Calculated properties

## thermal ALD of TiSi2 on Si/Ti-terminated C54-TiSi2(131) (axes a < b < c) from TiCl4, then SiHCl3, then H2, doses: 10 Pa for 2 s then 100 Pa for 10 s then 100 Pa for 10 s, with 5 s purges
a mean-field microkinetic model on r2SCAN+rVV10//rev-vdW-DF2 (worse than guessing on published processes) results
remark: this model missed its lab check; some by-products' volatility is assumed; no growth of TiSi2; that may be false, as this functional puts deposition too far uphill
net Si growth per cycle (100 °C): 0.00 atoms/nm²
net Ti growth per cycle (100 °C): 0.00 atoms/nm²
net Si growth per cycle (300 °C): 0.00 atoms/nm²
net Ti growth per cycle (300 °C): 0.00 atoms/nm²